Calculated properties

PBEsol run on Pb₂SSe (space group R-3m, rhombohedral) finished: lattice constant a = 4.241 Å, lattice constant c = 20.77 Å, density = 8.091 g/cm³, mean distance to the nearest neighbour = 2.980 Å, shortest distance from Se to its first shell of neighbours = 3.038 Å, longest distance from Se to its first shell of neighbours = 3.038 Å
PBEsol run on CoNiCu (space group Imm2, orthorhombic) finished: lattice constant a = 2.462 Å, lattice constant b = 3.517 Å, lattice constant c = 7.411 Å, density = 9.373 g/cm³, mean distance to the nearest neighbour = 2.450 Å
r2SCAN run on Cd₄ZnTe₅ (space group Imm2, orthorhombic) finished: lattice constant a = 4.564 Å, lattice constant b = 22.89 Å, lattice constant c = 6.473 Å, density = 5.662 g/cm³, mean distance to the nearest neighbour = 2.763 Å, shortest distance from Te to its first shell of neighbours = 2.651 Å
r2SCAN run on PdAuSn₈ (space group C222, orthorhombic), +1.5% biaxial strain in the (100) plane finished: lattice constant a = 6.412 Å, lattice constant b = 12.02 Å, lattice constant c = 6.554 Å, density = 8.239 g/cm³, mean distance to the nearest neighbour = 2.828 Å, shortest distance from Pd to its first shell of neighbours = 2.803 Å
PBEsol run on Ti₃MoSi₃Ge (space group Pmm2, orthorhombic) finished: lattice constant a = 3.499 Å, lattice constant b = 4.422 Å, lattice constant c = 7.511 Å, density = 5.664 g/cm³, mean distance to the nearest neighbour = 2.552 Å, shortest distance from Ge to its first shell of neighbours = 2.603 Å
PBE run on CoCu₃ (space group P-6m2, hexagonal) finished: lattice constant a = 2.525 Å, lattice constant c = 8.425 Å, density = 8.909 g/cm³, mean distance to the nearest neighbour = 2.525 Å
PBEsol run on LiFeS₂O₈ (space group C2/m, monoclinic), at 4 GPa finished: lattice constant a = 7.719 Å, lattice constant b = 5.168 Å, lattice constant c = 6.200 Å, density = 3.423 g/cm³, mean distance to the nearest neighbour = 1.552 Å, shortest distance from S to its first shell of neighbours = 1.435 Å
PBE run on NaLaBiI (space group P4/mmm, tetragonal) finished: lattice constant a = 4.652 Å, lattice constant c = 6.693 Å, density = 5.706 g/cm³, mean distance to the nearest neighbour = 3.290 Å
PBEsol run on Cs₂BaSnI₆ (space group P4/m, tetragonal), +0.5% biaxial strain in the (001) plane finished: lattice constant a = 8.764 Å, lattice constant c = 6.537 Å, density = 4.244 g/cm³, mean distance to the nearest neighbour = 3.320 Å, shortest distance from I to its first shell of neighbours = 3.119 Å, longest distance from I to its first shell of neighbours = 3.377 Å
LDA run on RhCu₃Al₈ (space group C2, monoclinic), -2.4% biaxial strain in the (001) plane finished: lattice constant a = 7.416 Å, lattice constant b = 5.829 Å, lattice constant c = 8.031 Å, density = 4.986 g/cm³, mean distance to the nearest neighbour = 2.438 Å, shortest distance from Al to its first shell of neighbours = 2.458 Å
PBE run on NaLiSi₂ (space group Imm2, orthorhombic), at 3 GPa finished: lattice constant a = 4.375 Å, lattice constant b = 6.856 Å, lattice constant c = 6.009 Å, density = 1.587 g/cm³, mean distance to the nearest neighbour = 2.468 Å, shortest distance from Na to its first shell of neighbours = 2.749 Å
PBEsol run on CaMn₂P₂ (space group P-3m1, trigonal), spins ferromagnetic finished: lattice constant a = 3.729 Å, lattice constant c = 6.693 Å, density = 4.365 g/cm³, mean distance to the nearest neighbour = 2.357 Å